Computed values

Compound  Space group  Case  Functional  Remark  Result
gaseous LaCp3  -  name: tris(cyclopentadienyl)lanthanum  binary-encounter-Bethe (BEB) theory on G0W0 levels//ωB97X-D3(BJ)  not checked against measurements  peak total electron-impact ionisation cross-section 43.1 Å²; electron kinetic energy at the ionisation cross-section peak (E_peak) 69 eV
rhombohedral Bi2Se3  R-3m  B on Se's site, on the 3a site with 6 Bi neighbours at a mean 3.07 Å  hybrid DFT (HSE06)  a charge may not be stable; a further charge may be stable; this method missed its lab check  minimum stable charge q_min -3 e
amorphous In-Ga-Zn oxide (In:Ga:Zn = 1:1:2)  -  O atom (bonded to 1 In, 1 Ga and 1 Zn; 2.75 Å from the defect) at interstitial H (charge +1; as a hydroxyl; nearest metals Zn at 2.3 Å, Zn at 2.4 Å, Ga at 2.8 Å, Zn at 3.1 Å and Ga at 3.2 Å)  DFT (r2SCAN)  such values missed their lab check; a learned potential made the glass  ¹⁷O quadrupole coupling C_Q (eQV_zz/h) 5.67 MHz; asymmetry ηQ of the quadrupole coupling tensor 0.57
bare InAs(110)  -  surface In atom (bonded to 3 As, and to C of the adsorbate; 0.1 Å below the adsorbate-free surface's top heavy atom) beside the adsorbed product of the step InMe3 → InMe2* + Me*, coverage 0.64 per nm²  r2SCAN ΔSCF on r2SCAN+rVV10 geometries  its lab check passed, but had no case like this; the product may have lower forms  In 3d5/2 binding energy shift relative to the substrate peak -0.34 eV; In 3d5/2 core-level shift excluding final-state screening, relative to the same line of the substrate -0.58 eV; relaxation contribution to the In 3d5/2 chemical shift with respect to the substrate peak 0.24 eV